According to r2SCAN, Ag3P11 (space group Cm) (remark: signs depend on the cell's orientation) has a piezoelectric tensor component e11 of 0.01 C/m2, a piezoelectric tensor component e12 of 0.02 C/m2, a piezoelectric tensor component e13 of 0.01 C/m2, a piezoelectric tensor component e15 of -0.11 C/m2, a piezoelectric tensor component e24 of 0.08 C/m2 and a piezoelectric tensor component e26 of 0.02 C/m2.
According to r2SCAN+rVV10 and r2SCAN, In₂S₅ (space group Cc) has an elastic tensor component C44 of 16.0 GPa, an elastic tensor component C55 of 20.8 GPa, an elastic tensor component C66 of 9.6 GPa, an elastic tensor component C15 of -0.2 GPa, an elastic tensor component C25 of -0.2 GPa and an elastic tensor component C35 of -5.9 GPa.
According to HSE06 + spin-orbit coupling, holes in stillwellite-type BaBPO₅ has a Seebeck coefficient at 300 K and a carrier concentration of 1e+18 cm⁻³ of 609 μV K⁻¹, a Seebeck coefficient at 300 K and a carrier concentration of 1e+19 cm⁻³ of 412 μV K⁻¹, a Seebeck coefficient at 300 K and a carrier concentration of 1e+20 cm⁻³ of 226 μV K⁻¹ and a Seebeck coefficient at 300 K and a carrier concentration of 1e+21 cm⁻³ of 78 μV K⁻¹.
According to r2SCAN, FeB (space group Cmcm) has a temperature derivative of thermal pressure in the a direction at 300 K of 5.3 MPa/K, a b-axis thermal pressure coefficient at 300 K of 4.7 MPa/K and a thermal pressure coefficient along the c axis at 300 K of 6.2 MPa/K.